cubic carbon (C) [Fd-3m, No. 227], S(C)–Ge(C), charge -1, spin 1/2, about Cs symmetry, nucleus: S with 3 C at 1.71 to 1.97 Å and 1 Ge at 1.98 Å, part of the defect, 1.97 Å from the atom with the most spin | r2SCAN on HSE06 geometries (remark: the isotropic part lacks core polarization) | ³³S Fermi contact hyperfine coupling: 120 MHz | ³³S anisotropic hf interaction constant b (A_parallel = a_iso + 2b): 24.8 MHz